First-principles data

| Compound | Theory | Remark | Heat of reaction ΔH at 298 K [kJ mol⁻¹] |
|---|---|---|---|
| the gas-phase oxidative addition WCp2 + NH3 → WH(NH2)Cp2 | r2SCAN-D4//ωB97X-D3(BJ) | the same calculation in ωB97M-V missed its lab check on transition metals' reaction enthalpies; strong spin-orbit coupling is left out | -111.3 |
| homogeneous gas-phase protolytic reaction between HfCl4 and HI producing HfCl3I and HCl | CCSD(T)//ωB97X-D3(BJ) | the same calculation in ωB97M-V missed its lab check on transition metals' reaction enthalpies | 12.6 |